Formula  Symmetry  System  Method  Net spin moment of the cell [μB]  Largest spin moment on one atom [μB]
LaGaOS2  Pbcm  As substituting for O, 1 in 8  r2SCAN meta-GGA  1  0.299